| formula | space group | theory | wavenumber of the lowest-lying optical phonon at the Brillouin zone centre (negative if imaginary) [cm⁻¹] |
|---|---|---|---|
| tetragonal potassium aluminate | No. 92 | GGA-PBEsol | -44.29 |